Formula; Symmetry; Theory; Electron effective mass m* [mₑ]
rubidium acetylide; Pnma; r2SCAN; 2.00
LiTlSr2Br6; R3; r2SCAN+rVV10; 0.95
Cs2Ni2PtSe4; Fmmm; r2SCAN+rVV10; 1.70
K2CaCeO4; P2/m; r2SCAN; 29.00